Simulation summary

formula, method, remark, result
Ag (100) grown on cubic TaN (100), r2SCAN+rVV10, -, work of separation per unit area 1.56 J/m2; shortest interatomic distance across the interface 2.41 Å; ΔΦ (Ag relative to TaN) 1.16 eV
KZnF₃ (100) grown on WS₂ (0001), r2SCAN+rVV10, -, work of separation per unit area 0.442 J/m2; shortest interatomic distance across the interface 2.74 Å; potential step due to the interface dipole 0.292 eV
Pnma Co2Si(101) on F-43m BAs(110), r2SCAN+rVV10, this method failed a lab check: work of separation, work of separation per unit area 2.79 J/m2
R-3m Bi3Se4(0001) on P4/nmm WO3(001), r2SCAN+rVV10, this method failed a lab check: work of separation, work of separation per unit area 0.377 J/m2
CaAg (010) grown on Cu (111), r2SCAN+rVV10, -, work of separation per unit area 2.00 J/m2; shortest interatomic distance across the interface 2.62 Å; ΔΦ (CaAg relative to Cu) -2.04 eV
I-42d ZnSiAs2(110) on F-43m GaN(110), r2SCAN+rVV10, -, work of separation per unit area 1.38 J/m2; shortest interatomic distance across the interface 1.75 Å; potential step due to the interface dipole 0.186 eV
KF (100) grown on ZnCl₂ (100), r2SCAN+rVV10, -, work of separation per unit area 0.544 J/m2; shortest interatomic distance across the interface 1.91 Å; potential step due to the interface dipole -2.44 eV
tetragonal ZrO₂ (100) grown on cubic GaN (110), r2SCAN+rVV10, -, work of separation per unit area 1.79 J/m2; shortest interatomic distance across the interface 1.88 Å; potential step due to the interface dipole -1.06 eV
"Pm-3m BaMoO3(100) on Fd-3m Ge(100), fit 3", r2SCAN+rVV10, this method failed a lab check: work of separation, work of separation per unit area 1.30 J/m2
"NbRu (111) grown on AlN (101̄0), lattice match 2", r2SCAN+rVV10, this method failed a lab check: work of separation, work of separation per unit area 2.81 J/m2
Y₅Si₃ (0001) grown on V₂AlC (0001), r2SCAN+rVV10, -, work of separation per unit area 3.53 J/m2; shortest interatomic distance across the interface 2.46 Å; ΔΦ (Y₅Si₃ relative to V₂AlC) -1.11 eV
"GdGaO₃ (100) grown on Si (110), lattice match 2", r2SCAN+rVV10, -, work of separation per unit area 2.12 J/m2; shortest interatomic distance across the interface 1.70 Å; potential step due to the interface dipole -1.11 eV
NdSe₂ (100) grown on PbS (100), r2SCAN+rVV10, -, work of separation per unit area 0.868 J/m2; shortest interatomic distance across the interface 2.82 Å; potential step due to the interface dipole 1.19 eV
W (110) on a Zr-terminated CaZrO₃ (010) (orthorhombic perovskite type) substrate, r2SCAN+rVV10, this method failed a lab check: a work of adhesion's change between two substrates, "interface separation energy 1.97 J/m2; effective work of adhesion min(W_sep, 2γ_metal) 1.97 J/m2; wetting angle θ 120 °"
Os (0001) on a TiN (110) (rock salt type) substrate, r2SCAN+rVV10, -, "interface separation energy 4.16 J/m2; effective work of adhesion min(W_sep, 2γ_metal) 4.16 J/m2; wetting angle θ 81.8 °; equilibrium interfacial distance d_0 2.11 Å"
TiN (100) grown on CsF (100), r2SCAN+rVV10, this method failed a lab check: work of separation, work of separation per unit area 0.511 J/m2